Computed values

HSE06 run on orthorhombic Al4PAs3 (space group Amm2), -2.4% biaxial strain in the (001) plane finished: calculated E_g (direct) = 2.211 eV